Calculated properties

4H-silicon carbide, C self-interstitial complexed with O at an interstitial site, net spin 1 μB at charge +1 and 0 μB at charge 0 by DFT-r2SCAN (remark: such values missed their lab check) => PL FWHM (0 K, electron capture, initial charge +1) 0.27 eV, FWHM at 0 K of the luminescence from hole capture by a centre of charge 0 0.46 eV
ordered Hf0.5Zr0.5O2 (Pc, No. 7), substitutional Sb on the Hf site, net spin 1 μB at charge -2 and 0 μB at charge -3, in a metastable form at charge -2 by DD-r2SCAN (remark: one charge is never the lowest (negative U); the same atoms are lower as another defect; the host also self-traps holes; such values missed their lab check) => FWHM at 0 K of the luminescence from hole capture by a centre of charge -3 0.42 eV
corundum (alumina), Ni at an interstitial site, net spin 1 μB at charge +3 and 2 μB at charge +2 by DFT-HSE06 (remark: such values missed their lab check) => PL FWHM (0 K, electron capture, initial charge +3) 0.83 eV
cubic yttrium oxide, substitutional Cl on the O site, net spin 0 μB at charge +1 and 1 μB at charge 0 by HISS (remark: the host also self-traps holes; such values missed their lab check) => FWHM at 0 K of the luminescence from hole capture by a centre of charge 0 0.57 eV